When osmium at the silicon position (Os_Si) in β-Si3N4 (charge state 0) is calculated with r2SCAN, the Bader partial charge q on one nitrogen atom lying 1.9 Å from the defect center is -1.83 e, the average Bader charge of 3 N atoms 2.0 Å from the defect center is -1.95 e, the Bader partial charge q on one nitrogen atom lying 2.6 Å from the defect center is -2.25 e, the Bader partial charge q on one silicon atom lying 2.8 Å from the defect center is 3.08 e, the average Bader charge of 4 Si atoms 3.0 Å from the defect center is 3.08 e and the Bader partial charge q on one silicon atom lying 3.1 Å from the defect center is 3.09 e.